Formula, Symmetry, Case, Theory, Remark, log10 of the vacancy concentration per host atom required to trap 50% of the C at 100 °C, log10 of the vacancy concentration per host atom required to trap 50% of the C at 400 °C, log10 of the vacancy concentration per host atom required to trap 50% of the C at 800 °C
tantalum diboride (TaB2), #191, C bound to the B vacancy, r2SCAN+rVV10 on rescaled r2SCAN geometries, "not checked against measurements; the real crystal is probably full of vacancies, unlike this ideal one", -31.8, -17.7, -11.2